Q: What does GGA-PBEsol give for polar orthorhombic Hf0.5Zr0.5O2 with Ce substituting for 6.25% of the cations (stress-free, one quasi-random Hf15Zr15Ce2O64 cell, uniform polarization reversal through the tetragonal structure) (remark: not checked against measurements)?
A: The barrier height for polarization switching is 47.3 meV per formula unit, the energy offset of the reversed-polarization state from the starting state, without dopant migration is 2.8 meV per formula unit and the ½ΔP on switching, c-axis component is 51.8 μC cm⁻².

Q: What does LC-ωPBE-D3(BJ)/SMD//B3LYP-D4 with no outer waters give for [La(H2O)9]³⁺(aq) + NH2OH(aq) ⇌ [La(NH2OH)(H2O)7]³⁺(aq) + 2 H2O (ligand, in any protonation state: hydroxylamine) (remark: the same calculation in ωB97M-V/SMD missed its lab check; the method's mean absolute error on like measurements is 8.8 log units)?
A: The log K for binding at 25 °C is -0.4.

Q: What does ωB97M-V with measured sublimation enthalpies and rev-vdW-DF2's formation energy of the solid give for the reaction 13 Al(CH3CH(CH2)CH3)3(g) + 3 TiBr4(g) → Ti3Al(s) + 12 Al(CH3CH(CH2)CH3)2Br(g) + 15/2 CH3CH(CH3)CH3(g) + 15/2 CH3C(CH2)CH3(g) (remark: this method missed its lab check)?
A: The ΔrH(298 K) is -4.17 eV.

Task: estimate the LAK on r2SCAN geometries result for an In atom (neighbours O at 2.09, 2.15, 2.16, 2.21, 2.24 and 2.42 Å; nearest metal Ga at 3.06 Å; 4.04 Å from the defect) at an O vacancy holding one H (charge 0; as H on metal; the missing O was bonded to 1 In and 2 Zn; nearest metals Zn at 1.3 Å, Zn at 2.1 Å, In at 2.1 Å, Ga at 3.1 Å and Zn at 3.7 Å) in low-density a-InGaZnO4 (ρ = 5.53 g/cm³) (remark: not checked against measurements; a learned potential made the glass; it may ionize in a larger cell; the isotropic part lacks core polarization; this form is never the stable one in HSE06).
Answer: Fermi contact term for ¹¹⁵In 156 MHz, ¹¹⁵In A-tensor principal value (smallest by absolute value) 154 MHz, ¹¹⁵In A-tensor principal value (middle by absolute value) 155 MHz and principal ¹¹⁵In hyperfine coupling constant of greatest magnitude 161 MHz

Task: estimate the PBEsol ΔSCF on r2SCAN+rVV10 geometries result for a Mo atom (in Cl3Mo; bonded to 3 Cl, and to 3 Mo of the surface) of the adsorbed product of the step MoCl4* → MoCl3* + Cl* (earlier: MoCl5 dissociates at its bond to Cl) on clean Mo(110) (coverage 0.89 per nm²) (remark: its lab check passed, but had no case like this; the product may have lower forms; less sure for a transition metal in a compound).
Answer: Mo 3d5/2 core-level binding energy relative to EF (calibrated against one experimental peak) 227.64 eV and binding energy offset of the molybdenum 3d5/2 photoemission peak from the substrate's own peak -0.26 eV

Q: What does r2SCAN+rVV10 give for the reaction [C2H3O2]* + MoCl5 → Cl* + [C2H3O2]MoCl4 at a full inhibitor layer of acetic acid (bound by AcOH + OH* → C2H3O2* + H2O; 3.4 per nm²), less one molecule per cell, on a-SiO2 with a surface OH coverage of 4.1 per nm² (1.45 nm² cell) (remark: an unconfirmed saddle; one patch of a glass that a learned potential made; the slab has a lower form)?
A: The net Bader charge of the reacting Si atom at the TS is 3.28 e, the net Bader charge of the reacting O atom at the TS is -1.32 e, the net Bader charge of the reacting Mo atom at the TS is 2.16 e and the net Bader charge of the reacting Cl atom at the TS is -0.61 e.

Q: What does ωB97M-V//ωB97X-D3(BJ) give for gaseous InMe2(OH) (name: hydroxodimethylindium)?
A: The cation relaxation energy (E_relaxed − E_neutral geometry) is -0.96 eV.

Task: estimate the r²SCAN result for an In atom (bonded to 6 O at 2.14 to 2.39 Å) in amorphous oxide of In and Zn in the atomic ratio 5:1 (defect-free, quenched sample 2) (remark: such values missed their lab check, which had only other elements; a learned potential made the glass; the sign means little, as η is near 1).
Answer: quadrupole coupling constant C_Q of ¹¹⁵In -117 MHz and quadrupole asymmetry parameter η 0.95

Task: estimate the DD-PBE0 on HSE06 geometries result for N on O's site next to Si on Hf's site in monoclinic HfO2 (P21/c) (charge +2, spin 1/2, on the O site with 3 Hf at a mean 2.08 Å, about C1 symmetry, nucleus: N with 1 O at 1.36 Å, 1 Si at 1.82 Å and 1 Hf at 2.22 Å, part of the defect and with the most spin).
Answer: isotropic hyperfine parameter A_iso of ¹⁴N 37.1 MHz, b(¹⁴N) in A∥ = a + 2b 40.7 MHz and Voronoi spin population of the atom 0.735 electrons

Task: estimate the LC-ωPBE-D3(BJ)/SMD//B3LYP-D4 result for the aqueous-phase reaction of HF2⁻ with the hydrogen-terminated Si10 cage that cleaves the SiH-Si bond at a corner representing the (111) surface (3 further explicit waters, etchant at 1 mol/L, associative path) (remark: this method missed its lab check).
Answer: Gibbs energy change ΔG for forming the prereaction complex from the separated reactants at 25 °C 29.3 kJ/mol, free energy of activation from the separated reactants to the first transition state at 25 °C (Si–F bond formation with 2 hydrogen transfers) 81.0 kJ/mol, free energy ΔG of the reaction intermediate referenced to infinitely separated reactants (adduct, 25 °C) 75.9 kJ/mol, relative Gibbs free energy of transition state 2 at 25 °C (Si–Si bond cleavage and H transfer, separated reactants taken as zero) 138.2 kJ/mol and relative free energy of the product complex (PC) at 25 °C, with the sum of the isolated reactants set to zero -16.6 kJ/mol

Q: What does PBEsol (partly with r2SCAN force constants) + T-matrix and Boltzmann transport give for a substitutional P impurity at the Ga site (P_Ga) in zincblende AsGa (neutral, 1e20 defects/cm³) (remark: the same calculation in r2SCAN missed its lab check; from a small supercell, whose images affect the defect strongly; the force constants are rough)?
A: The average inverse relaxation time for phonon-defect scattering at 0.5 THz (mass term only) is 0.0041 ns⁻¹, the average inverse relaxation time for phonon-defect scattering at 1 THz (mass term only) is 0.078 ns⁻¹, the average inverse relaxation time for phonon-defect scattering at 1.5 THz (mass term only) is 0.61 ns⁻¹, the average inverse relaxation time for phonon-defect scattering at 2 THz (mass term only) is 3.9 ns⁻¹, the average inverse relaxation time for phonon-defect scattering at 3 THz (mass term only) is 22 ns⁻¹ and the average inverse relaxation time for phonon-defect scattering at 4 THz (mass term only) is 3.2 ns⁻¹.

Q: What does harmonic transition-state theory on rev-vdW-DF2 give for the reaction Ru(chd)(CO)* → Ru(chd)* + CO* on Ru(10-11) (chd: 1,3-cyclohexadiene) (remark: this method missed its lab check on barriers; the barrier may be far too high, as the path may not begin at the reactant's lowest pose)?
A: The log10 k_fwd (s⁻¹) at 200 °C is 4.3, the log10 k_fwd (s⁻¹) at 300 °C is 6.0, the log10 k_fwd (s⁻¹) at 400 °C is 7.2 and the common logarithm of the rate constant of the back reaction in s⁻¹ per site, at 300 °C and unit coverages is 7.2.

Q: What does HSE06 on r2SCAN+rVV10 geometries give for an unsupported (001) nanosheet of 4 cation layers taken from the θ polymorph of Al2O3 (C2/m) (indexed on a 11.8 × 2.9 × 5.6 Å cell, bare) (remark: not checked against measurements; it may have no barrier to the lower form; only metastable; the k-mesh can miss a band edge)?
A: The depth of the bulk conduction band minimum below the mean vacuum level of the two faces is 1.85 eV.

Q: What does optB88-vdW//rev-vdW-DF2 give for the reaction SiH3CH3* → SiH2CH3* + H* on Ru/Si-terminated CsCl-type RuSi(110) (remark: the same calculation in rev-vdW-DF2 missed its lab check; it probably has a faster way to split)?
A: The activation energy from the adsorbed reactant is 0.36 eV and the transition-state energy referenced to the vapor-phase reactant is -1.11 eV.

Task: estimate the r2SCAN+rVV10 result for a C atom (in C2H6NSi; bonded to 3 H and N; one of 2 alike) of reacted SiH3(NMe2) (split into C2H6NSi (on Ir) and 3 × H (on Ir)) on clean Ir(111) (coverage 0.98 per nm²) (remark: other products may be lower).
Answer: distance from C to its nearest bonded H neighbour 1.09 Å, longest C–H bond 1.10 Å, length of the C–N bond 1.45 Å and height h above the top non-H atom of the adsorbate-free slab 4.2 Å

Task: estimate the optB88-vdW//rev-vdW-DF2 result for the surface reaction Rh(CH3)(CO)2* + H* ⟶ Rh(CO)2* + CH4* on the Rh(111) slab (remark: this method puts whole depositions too far uphill).
Answer: ΔrE for separately adsorbed species -0.15 eV

Task: estimate the r²SCAN result for polar orthorhombic (Pca21) HfO2 with Mg on 3.12% of the cation sites and compensating vacancies on 1.56% of the O sites ((111) film at -3% biaxial strain, one quasi-random Hf31MgO63 cell, single domain, axis 1 the long one and 3 along the polarization as counted from fluorite) (remark: not checked against measurements).
Answer: effective d33 of a film clamped by its substrate, along the film normal -3.63 pm/V

Task: estimate the RPBE result for adsorbed O2 on bare Pt(111) (coverage 0.94 per nm², intact) (remark: the same calculation in r2SCAN+rVV10 missed its lab check).
Answer: adsorption energy (negative if bound) -0.11 eV

Q: What does r²SCAN give for an O atom (bonded to 3 Ga and 1 Zn; to 2 Ga and 1 Zn without the defect; 2.76 Å from the defect) at interstitial H (charge -1; as H on metal; nearest metals Zn at 1.7 Å, Zn at 1.7 Å, Zn at 2.4 Å, Zn at 3.1 Å and In at 3.1 Å) in amorphous 1:3:2 indium-gallium-zinc oxide (remark: such values missed their lab check; a learned potential made the glass; usually not the lowest form at this charge)?
A: The ¹⁷O quadrupole coupling C_Q (eQV_zz/h) is 2.96 MHz and the quadrupole asymmetry parameter η is 0.65.

Task: estimate the r2SCAN with HSE06 band edges result for an I substitutional (I_Si) in diamond cubic Si (with the pure elements as reservoirs) (remark: not converged with the cell's size; not checked against measurements).
Answer: defect formation energy with EF halfway between the VBM and CBM 3.69 eV and favoured charge state with the Fermi energy at the middle of the band gap 1 e

Q: What does PBEsol + Boltzmann transport give for TiPt8 (I4/mmm) (remark: the same calculation in r2SCAN missed its lab check)?
A: The electron-phonon resistivity at 295 K along [100] is 11.2 μΩ cm, the electron-phonon resistivity at 295 K along [001] is 9.90 μΩ cm and the directionally averaged electron-phonon resistivity at 295 K is 10.7 μΩ cm.

Task: estimate the RPBE result for interstitial C in OsAl (Pm-3m) (remark: not checked against measurements).
Answer: ΔEf relative to the most stable C site (Os-rich limit set by E_f = 0 for a native defect) 0.00 eV, ΔEf relative to the most stable C site (Al-rich limit set by E_f = 0 for a native defect) 0.00 eV and formation energy relative to the most stable C site, at the midpoint of the chemical potential range 0.00 eV

Q: What does r2SCAN+rVV10//rev-vdW-DF2 give for the reaction Al(acac)Cl* → Al(acac)* + Cl* on Al-terminated RuAl(100) (acac: acetylacetonate) (remark: this method puts whole depositions too far uphill)?
A: The ΔrE for separately adsorbed species is 1.01 eV.

Q: What does r2SCAN + a Boltzmann size-effect model give for bcc Nb ((001) top surface, current in that plane and perpendicular to [100], single crystal with fully diffuse surfaces) (remark: the phonons aren't converged)?
A: The ρ_film (5 nm, 295 K) is 24.2 μΩ cm, the ρ_film (10 nm, 295 K) is 21.8 μΩ cm and the ρ_film (20 nm, 295 K) is 20.6 μΩ cm.